First-principles data

## Fe5Si3 (space group P63/mcm), Ir substituting for Fe (8-fold site), 1 in 20
AM05 results
remark: doubtful: it includes the strain energy of another functional's geometry
energy of substitution: 0.76 eV

## Ag₃Ca₄Mg (space group P4/mmm), Au(Ag) defect (site 2 of 3), site fraction 1/12
vdW-DF2 results
remark: doubtful: it includes the strain energy of another functional's geometry
energy of substitution: -1.05 eV

## orthorhombic lanthanum disulfide, P(S) defect (site 2 of 3), site fraction 1/32
PBEsol results
remark: doubtful: the cell isn't fully relaxed
energy of substitution: 0.90 eV

## chalcopyrite cadmium germanium phosphide (space group I-42d), Sn(P) defect, site fraction 1/16
PBEsol results
remark: doubtful
energy of substitution: 1.32 eV

## Co₂LaRu (space group R3m), Ca(La) defect, site fraction 1/8
SevenNet-l3i5 (machine-learned potential) results
energy of substitution: 0.69 eV

## M-yttrium tantalate (space group C2/c), Mn(Ta) defect, site fraction 1/4
PBEsol results
energy of substitution: 5.79 eV

## CdClI, Br(Cl) defect in a sheet, site fraction 1/12
LDA results
energy of substitution: 0.20 eV

## NiAs-type CuSn, Pt(Cu) defect, site fraction 1/16
HSE06 results
energy of substitution: -1.51 eV

## AgNCO (space group P21/m), Ge substituting for Ag, 1 in 8
r²SCAN+rVV10 results
energy of substitution: 1.39 eV

## Sc₂Se₂Te (space group Immm), Bi(Te) defect, site fraction 1/9
PET-OMat-S (machine-learned potential) results
energy of substitution: 1.90 eV

## TlSe-type InGaTe2 (space group I4/mcm), Cd substituting for In, 1 in 8
PBEsol results
energy of substitution: 0.48 eV

## ordered Ga₀.₇₅Al₀.₂₅N (space group Fmm2), Sn(Al) defect, site fraction 1/4
LDA results
remark: doubtful: it includes the strain energy of another functional's geometry
energy of substitution: 4.65 eV

## half-Heusler TiPtGe (space group F-43m), Au substituting for Ti, 1 in 8
PBEsol results
energy of substitution: 4.03 eV

## yttrium hexaboride (space group Pm-3m), Ba(Y) defect, site fraction 1/4
N12 results
energy of substitution: -0.09 eV

## B₄CaV (space group P6/mmm), Nb(V) defect, site fraction 1/4
mBEEF results
energy of substitution: -0.20 eV

## Ge₇Sn₅ (space group P3), B(Ge) defect (next to 4 Sn), site fraction 1/21
LDA results
remark: doubtful: it includes the strain energy of another functional's geometry
energy of substitution: 0.85 eV